| formula | symmetry | system | method | atomic volume [A^3/atom] |
|---|---|---|---|---|
| Al2Ga2InSb5 | Imm2, no. 44 | -2% (100) biaxial strain | DFT (PBEsol) | 29 |
| GeSb2SeTe3 | R3m, no. 160 | -0.5% (0001) biaxial strain | rVV10 | 31 |